Calculated properties

Calculations on Mn [Fm-3m] with LDA yield a ρ_calc of 9.036 g/cm^3, a mean NN distance of 2.426 Å, an a-axis lattice constant of 3.431 Å and a Mn-site bond length averaged over the 12 nearest neighbours of 2.426 Å. Experimentally, Mn (bcc) has a density of 7.44 g/cm³ (293 K).

Calculations on rhombohedral Al2TeSe [R3m] with PBE+D3(BJ) yield a ρ_calc of 3.938 g/cm^3, a mean NN distance of 2.549 Å, an a-axis lattice constant of 3.904 Å and an Al-site bond length averaged over the 4 nearest neighbours of 2.565 Å.